## CH4* → CH3* + H* on Cu(111)
RPBE//rev-vdW-DF2 results
activation barrier from the adsorbed reactant: 1.83 eV
energy of the transition state relative to the gas-phase reactant: 1.91 eV

## dipolar dissociation (DD) channel e⁻ + CrO2(OH) → [OH]⁻ + [CrO2]⁺ + e⁻ (gas phase)
PBE0-D3(BJ)//ωB97X-D3(BJ) results
remark: not checked against measurements; the double hybrid and the other functionals disagree
thermochemical threshold energy at 0 K: 12.15 eV

## wurtzite Zn0.67Mg0.33O:Al with 4.17% cation-site substitution and 2.08% of cation sites vacant for charge compensation, fully relaxed Zn29Mg16Al2O48 supercell, one special quasi-random structure
r²SCAN+rVV10 results
remark: not checked against measurements
longitudinal sound speed along c at open circuit: 6.77 km/s

## W in the core of a Σ7 (0001) twist GB in hexagonal close-packed Ru, 0.75 at/nm² of solute
r2SCAN results
remark: this method missed its lab check
segregation energy from its most stable site in bulk Ru (negative if bound) (most stable site): -0.16 eV

## gas-phase reaction AlH3(NEtMe2) + HF → AlH2F(NEtMe2) + H2
ωB97M(2)//PBE0-D3(BJ) results
reaction enthalpy at 298 K: -182.1 kJ/mol

## perovskite-phase BaSnO3, (001)-oriented film under -2% biaxial strain, space group I4/mcm
LDA results
remark: not checked against measurements
calculated band gap: 1.61 eV

## amorphous phase of Hf2Si2O5N2, reaction Si-N + NH3 → Si-NH2 + H-N of one molecule with one Si-N bond, one representative 1.72 Å bond, attacked Si coordinated by 2 O and 2 N, leaving N by 3 Si at 109° and 128° to that bond
rev-vdW-DF2 on r²SCAN+rVV10 geometries results
remark: not checked against measurements; a learned potential made the glass; the search is unsure in glasses with a metal
energy of the molecule beside the bond before it reacts (relative to the free gas and the empty glass): 0.37 eV

## the reaction MoH2(Cp)* → MoH2* + (Cp)* on Si-terminated Mo3Si(110)
rev-vdW-DF2 results
Mo-C distance in the transition state (breaking bond): 2.46 Å
magnitude of the transition state's imaginary frequency (rigid slab): 77 cm-1
net Bader charge on the adsorbate in the transition state: -0.59 e
zero-point correction to the forward barrier: -0.09 eV